First-principles data

zinc-blende GeSi (F-43m), yttrium atom occupying a germanium lattice site (YGe), with the pure elements as reservoirs; rev-vdW-DF2 with HSE06 band edges (remark: not converged with the cell's size; not checked against measurements); ΔH_f (E_F = E_VBM + E_g/2) 1.71 eV; thermodynamically stable charge state at E_F = E_VBM + E_g/2 -1 e
HfZrO₄ (HZO) (P-1), tungsten at an interstitial site (Wᵢ), an ordered alloy, with the pure elements as reservoirs; rev-vdW-DF2 with HSE06 band edges (remark: a lower state may be missing; not checked against measurements); ΔH_f (E_F = E_VBM + E_g/2) 4.21 eV; thermodynamically stable charge state at E_F = E_VBM + E_g/2 3 e
InN (indium nitride), chlorine atom occupying a nitrogen lattice site (ClN), with the pure elements as reservoirs; r2SCAN with HSE06 band edges (remark: an unsure finite-size correction; not converged with the cell's size; not checked against measurements); ΔH_f (E_F = E_VBM + E_g/2) -2.39 eV; thermodynamically stable charge state at E_F = E_VBM + E_g/2 2 e
2H-molybdenum ditelluride (P6₃/mmc), titanium atom occupying a molybdenum lattice site (TiMo), with the pure elements as reservoirs; rev-vdW-DF2 with HSE06 band edges (remark: not checked against measurements); ΔH_f (E_F = E_VBM + E_g/2) -0.78 eV; thermodynamically stable charge state at E_F = E_VBM + E_g/2 -1 e
trigonal yttrium oxyfluoride, tungsten at an interstitial site (Wᵢ), with the pure elements as reservoirs; r2SCAN with HSE06 band edges (remark: a lower state may be missing; not checked against measurements); ΔH_f (E_F = E_VBM + E_g/2) 5.43 eV; thermodynamically stable charge state at E_F = E_VBM + E_g/2 2 e
ferroelectric LiTaO3 (R3c), interstitial Al, with the pure elements as reservoirs; r2SCAN with HSE06 band edges (remark: a lower state may be missing; the guest may have taken a host atom's site; not checked against measurements); ΔH_f (E_F = E_VBM + E_g/2) -4.83 eV; thermodynamically stable charge state at E_F = E_VBM + E_g/2 3 e
Al₇BN₈ (Cm), phosphorus atom occupying a boron lattice site (PB), an ordered alloy, with the pure elements as reservoirs; r2SCAN with HSE06 band edges (remark: not checked against measurements); ΔH_f (E_F = E_VBM + E_g/2) 0.74 eV; thermodynamically stable charge state at E_F = E_VBM + E_g/2 2 e
MgO (magnesium oxide), manganese at an interstitial site (Mnᵢ), with the pure elements as reservoirs; rev-vdW-DF2 with HSE06 band edges (remark: a lower state may be missing; not checked against measurements); ΔH_f (E_F = E_VBM + E_g/2) 8.53 eV; thermodynamically stable charge state at E_F = E_VBM + E_g/2 1 e
α-SnO (P4/nmm), Mg on Sn's site, with the pure elements as reservoirs; rev-vdW-DF2 with HSE06 band edges (remark: an unsure finite-size correction; not checked against measurements); ΔH_f (E_F = E_VBM + E_g/2) -1.94 eV; thermodynamically stable charge state at E_F = E_VBM + E_g/2 0.00 e
cubic yttrium oxide (Ia-3), bismuth atom occupying an yttrium lattice site (BiY), on the 8a site with 6 O neighbours at a mean 2.28 Å, with the pure elements as reservoirs; r2SCAN with HSE06 band edges (remark: not checked against measurements); ΔH_f (E_F = E_VBM + E_g/2) 6.77 eV; thermodynamically stable charge state at E_F = E_VBM + E_g/2 0.00 e
2H-molybdenum disulfide (P6₃/mmc), oxygen at an interstitial site (Oᵢ), with the pure elements as reservoirs; HSE (remark: a lower state may be missing; not checked against measurements); ΔH_f (E_F = E_VBM + E_g/2) 0.08 eV; thermodynamically stable charge state at E_F = E_VBM + E_g/2 0.00 e; formation energy in the 0 charge state with the Fermi level at the valence band maximum 0.08 eV
ScAl₇N₈ (Cm), silver atom occupying a scandium lattice site (AgSc), an ordered alloy, with the pure elements as reservoirs; HSE (remark: a hybrid suits this metal reservoir poorly; not checked against measurements); ΔH_f (E_F = E_VBM + E_g/2) 7.77 eV; thermodynamically stable charge state at E_F = E_VBM + E_g/2 -2 e; formation energy in the +4 charge state with the Fermi level at the valence band maximum 6.94 eV; formation energy in the +1 charge state with the Fermi level at the valence band maximum 7.28 eV; formation energy in the 0 charge state with the Fermi level at the valence band maximum 8.58 eV; formation energy in the -1 charge state with the Fermi level at the valence band maximum 10.54 eV
In₄AsP₃ (P-43m), germanium atom occupying a phosphorus lattice site (GeP), an ordered alloy, with the pure elements as reservoirs; r2SCAN+rVV10 with HSE06 band edges (remark: not checked against measurements); ΔH_f (E_F = E_VBM + E_g/2) 1.48 eV; thermodynamically stable charge state at E_F = E_VBM + E_g/2 -1 e
cubic BAs (F-43m), interstitial Cl, with the pure elements as reservoirs; HSE (remark: a lower state may be missing; not converged with the cell's size; not checked against measurements); ΔH_f (E_F = E_VBM + E_g/2) 6.48 eV; thermodynamically stable charge state at E_F = E_VBM + E_g/2 1 e; formation energy in the +1 charge state with the Fermi level at the valence band maximum 5.56 eV; formation energy in the 0 charge state with the Fermi level at the valence band maximum 6.58 eV; formation energy in the -1 charge state with the Fermi level at the valence band maximum 7.88 eV
cristobalite-like germanium diselenide (I-42d), vanadium atom occupying a germanium lattice site, with the pure elements as reservoirs; r2SCAN+rVV10 with HSE06 band edges (remark: not checked against measurements); ΔH_f (E_F = E_VBM + E_g/2) -0.83 eV; thermodynamically stable charge state at E_F = E_VBM + E_g/2 0.00 e
alpha-gallium oxide, sodium at an interstitial site (Naᵢ), with the pure elements as reservoirs; rev-vdW-DF2 with HSE06 band edges (remark: a lower state may be missing; not checked against measurements); ΔH_f (E_F = E_VBM + E_g/2) 0.67 eV; thermodynamically stable charge state at E_F = E_VBM + E_g/2 1 e
antimonselite (antimony selenide), hydrogen atom occupying a selenium lattice site (HSe), on the 4c site with 3 Sb neighbours at a mean 2.87 Å, with the pure elements as reservoirs; r2SCAN+rVV10 with HSE06 band edges (remark: not checked against measurements); ΔH_f (E_F = E_VBM + E_g/2) 1.29 eV; thermodynamically stable charge state at E_F = E_VBM + E_g/2 1 e
GaP (gallium phosphide), carbon atom occupying a gallium lattice site (CGa), with the pure elements as reservoirs; HSE (remark: not checked against measurements); ΔH_f (E_F = E_VBM + E_g/2) 5.03 eV; thermodynamically stable charge state at E_F = E_VBM + E_g/2 1 e; formation energy in the +1 charge state with the Fermi level at the valence band maximum 3.90 eV; formation energy in the 0 charge state with the Fermi level at the valence band maximum 5.08 eV; formation energy in the -1 charge state with the Fermi level at the valence band maximum 6.49 eV
rhombohedral barium titanate (R3m), fluorine at an interstitial site (Fᵢ), with the pure elements as reservoirs; r2SCAN with HSE06 band edges (remark: a lower state may be missing; not checked against measurements); ΔH_f (E_F = E_VBM + E_g/2) -0.54 eV; thermodynamically stable charge state at E_F = E_VBM + E_g/2 1 e
GaN (gallium nitride), silicon atom occupying a gallium lattice site (SiGa), with the pure elements as reservoirs; r2SCAN with HSE06 band edges (remark: not checked against measurements); ΔH_f (E_F = E_VBM + E_g/2) -1.75 eV; thermodynamically stable charge state at E_F = E_VBM + E_g/2 1 e
ZnInGaO₄ (indium gallium zinc oxide) (R3m), potassium atom occupying an indium lattice site (KIn), with the pure elements as reservoirs; rev-vdW-DF2 with HSE06 band edges (remark: not checked against measurements); ΔH_f (E_F = E_VBM + E_g/2) 4.36 eV; thermodynamically stable charge state at E_F = E_VBM + E_g/2 -2 e
Ge (germanium), sodium substitutional (NaGe), with the pure elements as reservoirs; rev-vdW-DF2 with HSE06 band edges (remark: an unsure finite-size correction; not checked against measurements); ΔH_f (E_F = E_VBM + E_g/2) 1.92 eV; thermodynamically stable charge state at E_F = E_VBM + E_g/2 -1 e
4H-silicon carbide (P6₃mc), manganese at an interstitial site (Mnᵢ), with the pure elements as reservoirs; HSE (remark: a lower state may be missing; a hybrid suits this metal reservoir poorly; not checked against measurements); ΔH_f (E_F = E_VBM + E_g/2) 5.02 eV; thermodynamically stable charge state at E_F = E_VBM + E_g/2 1 e; formation energy in the +2 charge state with the Fermi level at the valence band maximum 2.49 eV; formation energy in the +1 charge state with the Fermi level at the valence band maximum 3.45 eV; formation energy in the 0 charge state with the Fermi level at the valence band maximum 6.01 eV; formation energy in the -1 charge state with the Fermi level at the valence band maximum 8.75 eV
alpha-germanium selenide, nitrogen atom occupying a selenium lattice site (NSe), with the pure elements as reservoirs; rev-vdW-DF2 with HSE06 band edges (remark: not checked against measurements); ΔH_f (E_F = E_VBM + E_g/2) 1.43 eV; thermodynamically stable charge state at E_F = E_VBM + E_g/2 -1 e